Calculated properties

[HSE06 hybrid DFT] orthorhombic BeSnAs2 (space group Pna2_1): theoretical smallest direct gap = 1.25 eV, theoretical SOC-corrected band gap = 0.99 eV
[HSE06 hybrid DFT] Y3Sb5O12 (space group I-43m): theoretical smallest direct gap = 4.26 eV
[HSE06 hybrid DFT] monoclinic AgGeTeO6 (space group C2): theoretical smallest direct gap = 2.04 eV
[HSE06 hybrid DFT] Ga3Te2S (space group C2/m): theoretical smallest direct gap = 1.48 eV, theoretical SOC-corrected band gap = 1.14 eV